Task: estimate the PBEsol ΔSCF on r²SCAN+rVV10 geometries result for an O atom (bonded to C and Hf; one of 4 alike) of intact adsorbed Hf(OEt)4 on amorphous SiO2 with 4.1 OH per nm² (coverage 0.34 per nm²) (remark: its lab check passed, but had no case like this; one small patch, and a learned potential made the glass; the surface is metastable, as it has a lower form; at best metastable, as a reacted form is lower).
Answer: binding energy E<sub>b</sub> of the oxygen 1s level with respect to the vacuum level of the surface without adsorbates (calibrated to one measured line) 536.85 eV and E<sub>B</sub>(O 1s) − E<sub>B</sub>(substrate O 1s) -1.31 eV

Task: estimate the PBEsol ΔSCF on r²SCAN+rVV10 geometries result for an O atom (in C5HF6O2; bonded to C; accepting 2 H bonds from O) of reacted hexafluoroacetylacetone (enol) (split into C5HF6O2 (on Hf) and H (on O)) on HfO<sub>2</sub>(001) (monoclinic, hydroxylated, bridging OH at 7.6 nm⁻²) (adsorbate coverage of 0.95 per nm²) (remark: its lab check passed, but had no case like this; other products may be lower).
Answer: binding energy E<sub>b</sub> of the oxygen 1s level with respect to the vacuum level of the surface without adsorbates (calibrated to one measured line) 536.93 eV and E<sub>B</sub>(O 1s) − E<sub>B</sub>(substrate O 1s) 1.52 eV